Simulation summary

Q: What does RPBE at r2SCAN's lattice give for C_{O} in m-HfO2 (charge +3, at a 3-fold site of O, C1 symmetry, local vibrational mode: the 2nd highest of 2, an asymmetric O-C-O stretch) (remark: its lab check passed, but had no case like this)?
A: The harmonic wavenumber is 925 cm-1.